{"compound": "MoWRh6Al4", "space_group": "#139", "method": "PET-OMat-S (machine-learned potential)", "transverse elastic wave velocity in the polycrystal [km/s]": 3.525, "Debye temperature from elastic constants [K]": 485.1}
{"compound": "Cr2Cu2SbS6", "space_group": "#12", "method": "DFT-r2SCAN", "transverse elastic wave velocity in the polycrystal [km/s]": 2.084, "Debye temperature from elastic constants [K]": 252.0}
{"compound": "Ru2Sn3Pb", "space_group": "#42", "method": "SevenNet-l3i5 (machine-learned potential)", "transverse elastic wave velocity in the polycrystal [km/s]": 1.464, "Debye temperature from elastic constants [K]": 179.0}
{"compound": "CsBi2F7", "space_group": "#65", "method": "DFT-PBEsol", "transverse elastic wave velocity in the polycrystal [km/s]": 1.712, "Debye temperature from elastic constants [K]": 212.7}
{"compound": "NaLiMnIBr3", "space_group": "#1", "method": "DFT-r2SCAN", "transverse elastic wave velocity in the polycrystal [km/s]": 0.920, "Debye temperature from elastic constants [K]": 95.42}
{"compound": "TiVNi2Si2Ge2", "space_group": "Fmmm", "method": "MACE-MPA-0 (machine-learned potential)", "remark": "doubtful: it relaxed to a cell whose proportions differ from the given one's by over 8%", "transverse elastic wave velocity in the polycrystal [km/s]": 2.673, "Debye temperature from elastic constants [K]": 381.1}
{"compound": "MgHgZn2Te3Se", "space_group": "#1", "method": "DFT-r2SCAN", "transverse elastic wave velocity in the polycrystal [km/s]": 1.830, "Debye temperature from elastic constants [K]": 196.8}
{"compound": "MgCd3Ir4Rh4Al4", "space_group": "P-43m", "method": "PET-OMat-S (machine-learned potential)", "transverse elastic wave velocity in the polycrystal [km/s]": 2.549, "Debye temperature from elastic constants [K]": 344.1}
{"compound": "HfSi2C3", "space_group": "Imm2", "method": "DFT-PBEsol", "transverse elastic wave velocity in the polycrystal [km/s]": 3.296, "Debye temperature from elastic constants [K]": 482.0}
{"compound": "NaScAsPO7", "space_group": "#1", "method": "MACE-MPA-0 (machine-learned potential)", "transverse elastic wave velocity in the polycrystal [km/s]": 3.752, "Debye temperature from elastic constants [K]": 531.7}
{"compound": "ZrNbTaAu2", "space_group": "Cmcm", "method": "PET-MAD-S 1.6 (machine-learned potential)", "transverse elastic wave velocity in the polycrystal [km/s]": 1.903, "Debye temperature from elastic constants [K]": 240.6}
{"compound": "Ta3NbW3", "space_group": "Amm2", "method": "PET-MAD-S 1.6 (machine-learned potential)", "transverse elastic wave velocity in the polycrystal [km/s]": 2.014, "Debye temperature from elastic constants [K]": 260.8}
{"compound": "LaY2Ga3N6", "space_group": "#5", "method": "PET-OMAD-S (machine-learned potential)", "transverse elastic wave velocity in the polycrystal [km/s]": 2.859, "Debye temperature from elastic constants [K]": 395.8}
{"compound": "Sc2CoRh3Sn2", "space_group": "#69", "method": "MACE-MPA-0 (machine-learned potential)", "transverse elastic wave velocity in the polycrystal [km/s]": 2.411, "Debye temperature from elastic constants [K]": 317.2}
{"compound": "In8Al2As8BiSb", "space_group": "#6", "method": "PET-MAD-S 1.6+D3(BJ) (machine-learned potential)", "transverse elastic wave velocity in the polycrystal [km/s]": 2.063, "Debye temperature from elastic constants [K]": 225.1}
{"compound": "BeMg2TeSeS", "space_group": "#8", "method": "PET-OMAD-S (machine-learned potential)", "transverse elastic wave velocity in the polycrystal [km/s]": 2.304, "Debye temperature from elastic constants [K]": 268.4}
{"compound": "BeZn3SeTe3", "space_group": "#8", "method": "DFT-PBEsol", "transverse elastic wave velocity in the polycrystal [km/s]": 2.220, "Debye temperature from elastic constants [K]": 252.2}
{"compound": "Zn4SiGe3O12", "space_group": "#2", "method": "rigid-ion Morse (force field)", "transverse elastic wave velocity in the polycrystal [km/s]": 4.326, "Debye temperature from elastic constants [K]": 686.7}
{"compound": "PdCo2NiGe2", "space_group": "#156", "method": "DFT-PBEsol", "transverse elastic wave velocity in the polycrystal [km/s]": 2.528, "Debye temperature from elastic constants [K]": 369.8}
{"compound": "La6IrRhO14", "space_group": "#12", "method": "MACE-MPA-0 (machine-learned potential)", "transverse elastic wave velocity in the polycrystal [km/s]": 2.703, "Debye temperature from elastic constants [K]": 367.3}
{"compound": "SrLa2Cu4Ag2", "space_group": "Amm2", "method": "PET-OMAD-S (machine-learned potential)", "remark": "doubtful: it relaxed to a cell whose proportions differ from the given one's by over 8%", "transverse elastic wave velocity in the polycrystal [km/s]": 1.564, "Debye temperature from elastic constants [K]": 189.0}
{"compound": "Mn4PdPtNi6", "space_group": "C2/m", "method": "MACE-MPA-0 (machine-learned potential)", "transverse elastic wave velocity in the polycrystal [km/s]": 2.803, "Debye temperature from elastic constants [K]": 398.4}
{"compound": "Mg2Zn4SeS4Te", "space_group": "#8", "method": "MACE-MPA-0 (machine-learned potential)", "transverse elastic wave velocity in the polycrystal [km/s]": 2.396, "Debye temperature from elastic constants [K]": 279.6}
{"compound": "Zn4Sn3GeN8", "space_group": "#1", "method": "PET-OMat-S+D3(BJ) (machine-learned potential)", "transverse elastic wave velocity in the polycrystal [km/s]": 3.344, "Debye temperature from elastic constants [K]": 471.6}